Calculations on InVSe2 (space group P-6m2, hexagonal) with PBEsol+DMFT yield a largest screened d-shell local moment in the paramagnetic phase of 0.412 Bohr magnetons, a largest equal-time local magnetic moment of any d shell of 1.911 Bohr magnetons and a quasiparticle mass renormalisation of 1.352.
Calculations on LaSi2TaO8 (space group I-4m2, tetragonal) with SG4 yield a volume of 12 A^3/atom.
Calculations on Pb3SnS4 (space group Amm2) (+0.8% biaxial strain in the (001) plane) with r2SCAN+rVV10 yield a strain energy per atom of 1.336 meV per atom and a half-trace of the in-plane stress tensor (compression negative) of 1.041 GPa.
Calculations on BaZnSi2N4 (space group I-4, tetragonal) with hybrid DFT (HSE06) yield a calculated band gap of 1.8 eV.